DFT results

## RbS2IO8 (space group C2/m, No. 12)
r2SCAN shifted to the HSE06 gap results
refractive index in the long-wavelength limit: 1.71
high-frequency dielectric constant: 2.93
n at 589 nm: 1.75
optical anisotropy Δn in the long-wavelength limit: 0.311
birefringence at a wavelength of 589 nm: 0.354
Abbe value: 23

## NaInI2 (sodium indium iodide) (space group R3m, No. 160)
r2SCAN+rVV10 results
abs(CQ) for In: 45.6 MHz
position of the highest-frequency peak in the indium NQR spectrum: 7.60 MHz

## Ti4CrSb2 (space group I4/mcm)
DFT (r2SCAN) results
magnetic moment at the Ti site: 0.20 μ_B
magnetic moment at the Cr site: -0.76 μ_B
magnetic moment at the Sb site: -0.03 μ_B

## Zr5Ir intermetallic (space group C2/m, No. 12)
DFT (r2SCAN) results
single-crystal elastic constant C11: 184 GPa
single-crystal elastic constant C12: 88.3 GPa
single-crystal elastic constant C13: 64.2 GPa
single-crystal elastic constant C22: 159 GPa
single-crystal elastic constant C23: 76.6 GPa
single-crystal elastic constant C33: 155 GPa

## CrFrP2S7 (space group C2, No. 5)
r2SCAN+rVV10 results
Cr 3d PDOS per atom integrated over occupied states: 4.7
occupied Cr 3d band center relative to the valence band maximum: -1.80 eV
P 3p PDOS per atom integrated over occupied states: 2.8
S 3p PDOS per atom integrated over occupied states: 4.6
occupied S 3p band center relative to the valence band maximum: -2.54 eV

## LaPtSn2 intermetallic (space group Cmcm, No. 63)
DFT (r2SCAN) results
wavelength of the dip in reflectivity: 580 nm
reflectance R(λ_dip): 47 %

## Cs2KNpF6 (cesium potassium neptunium fluoride) (space group R-3m, No. 166)
r2SCAN+U results
energy above hull (E_hull): 23 meV atom⁻¹
density: 4.79 g/cm3

## BaCaGa2Al2 intermetallic (space group P-3m1, No. 164)
DFT (r2SCAN) results
average Bader volume of Ba: 30.4 Å³
average Bader volume of Ca: 15.3 Å³
average Bader volume of Ga: 37.1 Å³
average Bader volume of Al: 19.8 Å³

## Pd6PtAg2 intermetallic (space group C2/m, No. 12)
DFT (r2SCAN) results
Pd 4d PDOS per atom integrated over occupied states: 9.3
band center ε_4d − EF of occupied Pd states: -2.36 eV
Pt 5d PDOS per atom integrated over occupied states: 9.0
band center ε_5d − EF of occupied Pt states: -2.88 eV
Ag 4d PDOS per atom integrated over occupied states: 9.8
band center ε_4d − EF of occupied Ag states: -4.23 eV

## Sr2Mg3Au4Al intermetallic (space group P-4m2, No. 115)
DFT (r2SCAN) results
abs(CQ) for Al: 4.54 MHz
position of the highest-frequency peak in the aluminum NQR spectrum: 1.36 MHz

## Ni3O5H4 (space group P-3m1, No. 164)
r2SCAN+U+rVV10 shifted to the HSE06 gap results
threshold energy for direct absorption of 1 per micrometer: 5.21 eV
theoretical absorption onset energy minus bandgap: 0.54 eV
threshold energy for direct absorption of 10 per micrometer: 5.59 eV
linear absorption coefficient (direct transitions, 589 nm): 0.00 per μm
η_max of an ideal 0.5 μm thick solar cell (direct transitions only): 0.0 %

## K2GaTiCl6 (potassium gallium titanium chloride) (space group P-1, No. 2)
r2SCAN+U+rVV10 results
shortest Ti–Cl bond length: 2.41 Å
shortest Ga–Cl bond length: 2.86 Å
shortest K–Cl bond length: 3.14 Å

## C30H26I2N6Pd (space group P-1, No. 2)
r2SCAN+rVV10 results
mean atomic volume: 10.6 A^3/atom

## Ag5Mn3Cl16 (silver manganese chloride) (space group Cm, No. 8)
r2SCAN+U+rVV10 results
Js: 0.21 T
spin polarization P at the Fermi energy: 62 %

## Y3Si4 (yttrium silicide) (space group Cmcm, No. 63)
DFT (r2SCAN) results
remark: metallic, and in good metals electrons carry most of the heat
bulk modulus divided by modulus of rigidity: 1.36
speed of longitudinal sound waves: 6.00 km/s
transverse sound velocity: 3.66 km/s
mean sound velocity vm: 4.04 km/s
θD: 439 K
amorphous limit of the lattice thermal conductivity: 0.99 W/m·K

## MgNi12B5 (magnesium nickel boride) (space group Immm, No. 71)
DFT (r2SCAN) results
average Bader volume of Mg: 4.5 Å³
average Bader volume of Ni: 10.7 Å³
average Bader volume of B: 6.8 Å³